1. GdCuSn (P63mc), +2% uniaxial strain along [1-100]: revTPSS (remark: doubtful) average DOS within approximately ±0.2 eV of the Fermi level 0.194 states/eV per atom, spin polarization near the Fermi level 24.74 %